Computed values

ZB GaAs, defect pair of the hydrogen interstitial and tin incorporated on the gallium sublattice (H_i–Sn_Ga), q = +1, S = 1/2, approximately C_3v symmetry by HSE06 hybrid DFT (remark: this charge is never the stable one) -> total spin population on the As atoms 0.40 electrons, total spin population on the Ga atoms 0.14 electrons, total spin population on the H atoms 0.14 electrons, total spin population on the Sn atoms 0.33 electrons